| formula | symmetry | case | functional | theoretical minimum direct band gap [eV] |
|---|---|---|---|---|
| SnSiO4 | No. 12 | +2% biaxial strain parallel to (100) | HSE06@PBE | 4.540 |